Simulation summary

Q: What does hybrid DFT (HSE06) give for Ba3Sn2O7 (space group I4/mmm)?
A: The theoretical E_g (direct) is 3.95 eV, the theoretical energy gap including spin-orbit interaction is 3.61 eV, the mass per unit volume is 6.86 g/cm3 and the formation energy ΔE_cp relative to the most competing phases is -1 meV/atom.

Q: What does DFT (r2SCAN) give for CdYSi (space group P6̄m2)?
A: The volume per atom is 22.2 Å^3/atom.